DFT results

Compound & Space group & Case & Method & Remark & Result \\
\hline
orthorhombic ordered Al0.75In0.25N & Pmmm & - & r2SCAN & - & E_form -0.89 eV atom⁻¹ \\
Na4Br3Cl & Pm-3m & Te substituting for Br, 8.33% Te & PBE & - & M_tot per cell 1 μ_B; highest spin moment of any atom 0.490 μ_B \\
C40 TaSi2 & P6422 & (0001) surface, 11.0 Å film & vdW-DF-cx & - & density of states N(E) averaged over approximately EF ± 0.2 eV 0.733 states/eV per atom \\
3C-GeC & - & P atom occupying a C lattice site (P_C), P doping level: 25% & r2SCAN & - & calculated E_gap (HOMO-LUMO) 0.000 eV \\
monoclinic Zn5CdSe5Te & Cm & neutral Zn vacancy (V_Zn) (site 3 of 5), 36-atom supercell, referenced to the pure elements & LDA & doubtful: it includes the strain energy of another functional's geometry & defect formation energy 3.06 eV \\
(1 0 0)-oriented monoclinic FeNi surface & C2/m & t_film = 4.1 Å & PBE & - & density of states N(E) averaged over approximately EF ± 0.2 eV 1.098 states/eV per atom; near-EF spin polarization -69.10 %; highest spin moment of any atom 2.775 μ_B \\
Sn2GeSeTe2 & P3m1 & - & PET-OMAD-S (machine-learned potential) & - & GH 20.72 GPa; E_VRH 52.67 GPa; elastic tensor component C11 71.60 GPa; elastic tensor component C12 20.15 GPa; elastic tensor component C13 28.66 GPa; elastic tensor component C33 49.43 GPa \\
trigonal AlGaInP3 & P3m1 & - & PBE & - & calculated Eg^dir 1.013 eV \\